| Formula | Space group | System | Functional | Remark | Transition level above valence band (+1/0) [eV] | Transition level below conduction band (+1/0) [eV] | Transition level above valence band (0/-1) [eV] | Transition level below conduction band (0/-1) [eV] |
|---|---|---|---|---|---|---|---|---|
| α-germanium(II) telluride | R3m | B_Ge center | DD-RSH-CAM | spin-orbit coupling matters here, and is left out; a charge may not be stable; this method missed its lab check | 0.32 | 0.23 | 0.47 | 0.08 |